Compound  Space group  Theory  Volume [Å³/atom]
Al$_{5}$Ag  No. 189  BEEF-vdW  17